{"formula": "InGaAlAs₃", "case": "film with its surfaces parallel to the (10-10) planes, about 7 Å thick (on the ordered crystal's own axes), with Sb for the outermost As", "xc": "HSE03", "valence band maximum below the vacuum level [eV]": 4.3}
{"formula": "Cu", "case": "film with its surfaces parallel to the (0001) planes, about 15 Å thick, with Au for the outermost Cu", "xc": "PBE", "calculated E_gap [eV]": 0.0}
{"formula": "Sr₂ZrTiO₆", "sg": "P4mm", "xc": "MACE-MPA-0 (machine-learned potential)", "E_form [eV/atom]": -3.3}
{"formula": "Hf4Ni4AlSn", "sg": "P4/m", "xc": "PBE", "V/N [Å3/atom]": 17}
{"formula": "ZrPtS₂Se₂", "sg": "Pm", "xc": "rev-vdW-DF2", "calculated E_gap [eV]": 0.4}
{"formula": "Zr2CS MAX phase", "sg": "P63/mmc", "xc": "r2SCAN", "a-axis length [Å]": 3.428, "lattice parameter c [Å]": 12.20, "experiment": "a = 3.4, c = 12.13 Å (MAX phase)"}
{"formula": "KSn₂AsBr₂ (11-20)", "sg": "P-6m2", "case": "8.3 Å film", "xc": "HSE06", "calculated E_gap [eV]": 1.0}
{"formula": "IrNiSi₂", "case": "film with its surfaces parallel to the (010) planes, about 12 Å thick (on the ordered crystal's own axes)", "xc": "PBE", "a-axis length [Å]": 3.319, "b-axis lattice constant [Å]": 5.418, "average nearest-neighbor distance [Å]": 2.327, "distance between the outermost atomic planes [Å]": 10.77}